At the PBEsol on r2SCAN+rVV10 geometries level, a vacuum-separated HfO₂ (001) slab containing 2 cation planes and constructed from the non-centrosymmetric orthorhombic structure (space group Pca2_1) (polar c axis, 1×2 supercell, 1 O²⁻ added to the positive surface and as many removed from the negative surface per 52 Å² cell, surfaces labeled by the as-cut polarization) (remark: not checked against measurements) shows a polymorph energy of the bulk from which the slab was cut, measured from the monoclinic (P21/c) bulk of 60.0 meV per cation.

At the one-shot HSE06 on r2SCAN+rVV10 orbitals and geometries level, a vacuum-separated ZrO₂ (100) slab containing 3 cation planes and constructed from the non-centrosymmetric orthorhombic structure (space group Pca2_1) (bulk P ∥ c, clean slab) (remark: not checked against measurements) shows a polymorph energy of the bulk from which the slab was cut, measured from the monoclinic (P21/c) bulk of 62.4 meV per cation.

According to r2SCAN+rVV10, a free-standing (011) slab of antipolar orthorhombic (Pbca) Hf₀.₅Zr₀.₅O₂ with 5 cation layers (Miller indices referred to a 10.0 × 5.2 × 5.1 Å cell, alternating Hf and Zr planes, clean surface) (remark: not checked against measurements) has a polymorph energy of the bulk from which the slab was cut, measured from the monoclinic (P21/c) bulk of 21.6 meV per cation.